Simulation summary

[r2SCAN+rVV10] a-HfO2 with a surface OH coverage of 6.7 per nm², reaction [C4H10O3Si]H* + Hf(NMe2)4 → [C4H10O3Si]Hf(NMe2)3* + HNMe2 (Hf(NMe2)4 = tetrakis(dimethylamido)hafnium) at a full inhibitor layer of butyltrihydroxysilane (bound by Si(nBu)(OH)3 + OH* → SiC4H11O3* + H2O; 4.2 per nm²), supercell area of 1.19 nm² (remark: one patch of a glass that a learned potential made; the reference layer relaxed to a lower form): Bader charge on the reacting O atom in the transition state = -1.57 e, Bader charge on the reacting H atom in the transition state = 0.50 e, Bader charge on the reacting Hf atom in the transition state = 2.40 e, Bader charge on the reacting N atom in the transition state = -1.23 e